Computed values

r2SCAN+U+rVV10 predicts that Mn2SnCl6 (space group P-31m) has a V/N of 24.8 A^3/atom.
r²SCAN predicts that Ca2ZrO4 (space group Pbca) has a magnetic moment per atom of 0.00 μB per atom.
r²SCAN predicts that SrSc2S4 (space group Pnma) has a magnetic moment per atom of 0.00 μB per atom.
PBEsol gives TiCo (space group Pm-3m) (remark: the magnetic order is undecided) a magnetic moment per atom of 0.36 μB per atom.
HSE06 gives TbMg4O(BO3)3 (space group Cm) (remark: 4f levels left out) a calculated direct band gap of 5.89 eV.
r²SCAN predicts that Fe3In2 (space group R-3m) has a magnetic moment per atom of 1.49 μB per atom.
r²SCAN predicts that RuNb15N20 (space group Cm) has a formation energy from the elements of -1.12 eV per atom.
r2SCAN+U predicts that a neutral vanadium vacancy defect in NaV2O4 (space group C2/c) has a vacancy-induced Δμ_tot of -5 μB.
r2SCAN+rVV10 predicts that Nd5Bi3 (space group P6_3/mcm) has an elongation of the equilibrium crystal habit of 1, a degree of flatness of the equilibrium particle shape of 1.023, a Wulff area fraction of the main facet family of 44 %, a mean specific surface energy of the Wulff polyhedron of 1.02 J/m^2, a ΔE_f (5 nm particle) of -0.717 eV per atom and a Wulff shape sphericity Ψ of 0.95.
r²SCAN gives the (011) face of TiTaSi (space group Fddd) a surface formation energy of 2.36 J/m^2.
DD-RSH-CAM with spin-orbit coupling gives LiMoS2 (space group P-1) a calculated electronic band gap of 1.55 eV.
r²SCAN predicts that HfNbC (space group Pmn21) has a D_calc of 10.35 g/cc, a ΔE vs. competing phases of 102 meV per atom, an E_coh per atom of 7.44 eV per atom and a DOS at E_F of 0.35 per eV per atom.
r2SCAN+U predicts that Cu32Cd15MnO64 (space group I-4) (remark: the magnetic order is undecided) has a magnetic moment per atom of 0.04 μB per atom.
HSE06+MBD-FI (on r2SCAN+D4's structures) predicts that TaTe3 (space group Cmcm) (scheme: MBD-FI, parts: layers) has an exfoliation energy at the HSE06+MBD-FI level of 27.59 meV/Å².
DD-r2SCANH with spin-orbit coupling predicts that KZnAs (space group P63/mmc) has a lowest direct band-to-band transition energy minus band gap in DD-r2SCANH of 0.00 eV.
r2SCAN+rVV10 gives Ho3AsS2 (space group Immm) (remark: 98% if the elements aren't told apart) a Wulff area fraction of the main facet family of 66 %.
PBEsol gives the (210) face of Ti5Si4 (space group P4_12_12) a work function of 4.08 eV.
DD-RSH-CAM with spin-orbit coupling gives AgZn3InS5 (space group C2221) a calculated electronic band gap of 2.62 eV.
r²SCAN gives BaSr3O4 (space group Pm-3m) a magnetic moment per atom of 0.00 μB per atom.
r2SCAN+rVV10 predicts that the (001) surface of Ta2Se (space group P4/nmm) has a surface formation energy of 0.28 J/m^2.
the study of adsorption in HSE06+D4 (starting from r2SCAN's structures) predicts that the (11-21) face of Sc3Rh2Hg3 (space group P-62m) (remark: on one of two sides that nearly tie) has a ΔE_ads of O (HSE06-D4) of -1.83 eV.
r2SCAN+U predicts that Cu6Mn9O20 (space group Cm) has a D_calc of 5.40 g/cc and a ΔE vs. competing phases of 25 meV per atom.
r²SCAN predicts that the (001) surface of BaHf4N6 (space group P21/m) has a surface formation energy of 0.78 J/m^2.
r²SCAN predicts that SrAgHf7O16 (space group P1) has a formation energy from the elements of -3.42 eV per atom.
r²SCAN gives Fe6Ga2B (space group P-62m) a magnetic moment per atom of 1.67 μB per atom.
r²SCAN gives Hf6N (space group P-31c) a formation energy from the elements of -0.61 eV per atom.
HSE06 predicts that a neutral S vacancy defect in wurtz-stannite Ag2CdGeS4 has a vacancy-induced Δμ_tot of 0.00 μB.
r²SCAN gives Na3Mg2SbS6 (space group C2/m) a bulk modulus K of 50 GPa.
r²SCAN predicts that the (211) face of TiGe (space group Pnma) has a work function of 4.11 eV.
r2SCAN+rVV10, against HSE06's band edges gives an interstitial Cl atom in MgHg2Cd2Se5 (space group I-4m2) a donor depth below E_c of 0.25 eV, a defect acceptor level above the valence band edge of 0.73 eV and a depth ΔE of the deepest defect level from the closer of E_c and E_v of 0.25 eV.
r2SCAN+rVV10 predicts that the (010) surface of AgCdGaTe3 (space group Cc) has an ionization potential (IP) of 5.23 eV.
r²SCAN gives the (01-18) face of Fe4CoGa2 (space group R-3m) a surface formation energy of 1.86 J/m^2.